DFT results

| Crystal | Space group | Case | Method | Volume [Å³ per atom] |
|---|---|---|---|---|
| Ir₂PtCuAl₂ | C2 | - | PET-OMat-S (machine-learned potential) | 14.2 |
| LaYCN₂O₂ | P3m1 | at 10 GPa | HSE06 | 14.1 |